Computed values

When a free-standing (-111) slab of monoclinic (P21/c) HfO2 with 3 cation layers (pristine surface) is calculated with r2SCAN+rVV10 (remark: not checked against measurements), the ⟨q_Bader⟩ of cations in cation layer 1 (surface layer = 1, average of both faces) is 2.63 e and the ⟨q_Bader⟩ of cations in cation layer 2 (surface layer = 1, average of both faces) is 2.66 e.
We ran r2SCAN+rVV10 on a free-standing Hf0.5Zr0.5O2 slab (parent phase: tetragonal P42/nmc, orientation: (110), cation layers: 6) (hkl for a 3.6 × 3.6 × 5.2 Å cell, Hf/Zr planes alternating, 2 × (O → NH) per face per 26 Å²) (remark: not checked against measurements; it may have no barrier to the lower form; only metastable) and found that its ⟨q_Bader⟩ of cations in cation layer 1 (surface layer = 1, average of both faces) is 2.52 e, its ⟨q_Bader⟩ of cations in cation layer 2 (surface layer = 1, average of both faces) is 2.64 e and its ⟨q_Bader⟩ of cations in cation layer 3 (surface layer = 1, average of both faces) is 2.68 e.
We ran r2SCAN+rVV10 on a free-standing (011) film of 8 cation layers cut from monoclinic (P21/c) ZrO2 (with 1 HCl taken up on each face per 38 Å² cell) (remark: not checked against measurements) and found that its ⟨q_Bader⟩ of cations in cation layer 1 (surface layer = 1, average of both faces) is 2.64 e, its ⟨q_Bader⟩ of cations in cation layer 2 (surface layer = 1, average of both faces) is 2.67 e, its ⟨q_Bader⟩ of cations in cation layer 3 (surface layer = 1, average of both faces) is 2.68 e and its ⟨q_Bader⟩ of cations in cation layer 4 (surface layer = 1, average of both faces) is 2.67 e.